According to mBEEF, Fe2O in P-3m1, No. 164 has a volume of 10 Å³ per atom.

At the r²SCAN level, RuRhCo6 in Pmm2, No. 25 (remark: doubtful: it includes the strain energy of another functional's geometry) shows a formation energy of 0.1 eV per atom.

According to r²SCAN, Ir2HgGa in Pm-3m has a formation energy of 0.1 eV per atom.

According to PET-OMat-S (machine-learned potential), SrCaAu2Si2 in P-3m1, No. 164 has a bulk modulus of 61 GPa.